{"formula": "clean (010) surface of β-Ga2O3", "case": "Cl atom (bonded to Hf; Cl-Hf 2.36 Å) of intact adsorbed HfCl4, surface coverage 0.73 nm⁻²", "xc": "r2SCAN on r2SCAN+rVV10 geometries", "remark": "the surface is metastable, as it has a lower form; at best metastable, as a reacted form is lower; a bond of the surface opens", "atoms-in-molecules (AIM) charge on Cl in the ground state [e]": -0.62, "atoms-in-molecules (AIM) charge on Cl with the core vacancy present and its charge counted [e]": 0.09, "Bader electrons gained by the adsorbate upon core-hole creation (overestimates the charge transfer)": 0.26}